Formula  Symmetry  Functional  Remark  Result
LaPdBN  #129  r2SCAN  -  number of 2p electrons per boron atom in filled states 2.0; barycentre of the filled part of the B 2p band referenced to the Fermi energy -4.81 eV; number of 2p electrons per nitrogen atom in filled states 3.9; barycentre of the filled part of the N 2p band referenced to the Fermi energy -4.58 eV
Al  #166  r2SCAN  -  enthalpy of formation 0.0 eV per atom
Ta₂WO₆  #136  HSE06  -  largest sphere-integrated W moment magnitude 0.98 Bohr magnetons
Y8CAs3Te3  R-3m  r2SCAN+rVV10  -  reflectance trough wavelength 680 nm; reflectance at the dip 21 %
Ca₃In₄Al₂  #12  r2SCAN  -  modulus of elasticity in shear 27.5 GPa; Young's modulus (Y) 67.2 GPa; Poisson ratio 0.22; D_calc 4.52 g/cm^3; B 33.2 GPa; AU 2.0
Ta₂NbSe₆  #12  r2SCAN+rVV10  metallic, and in good metals electrons carry most of the heat  Pugh's ratio B/G 1.81; speed of longitudinal sound waves 3.09 km s⁻¹; S-wave velocity VS 1.74 km s⁻¹; average speed of sound 1.94 km s⁻¹; Debye characteristic temperature 204 K; minimal lattice thermal conductivity (k_min) 0.46 W/(m K)
BaSr₂MnCl₈  #10  r2SCAN+U+rVV10  -  calculated min. direct gap 4.54 eV
Cu3AuS2  R-3m  r2SCAN  -  electron density-of-states effective mass 0.48 mₑ; NC (300 K) 8.3e+18 per cm³; spacing of the two lowest CBs 0.00 eV; hole mass 1.6 mₑ; DOS effective mass m*_DOS (holes) 3.2 mₑ; effective density of states for holes at T = 300 K 1.4e+20 per cm³